formula & symmetry & theory & volume per atom [Å³/atom] \\
\hline
HfZrSe2Te2 & P2/m & PBE+D3(BJ) & 26.4 \\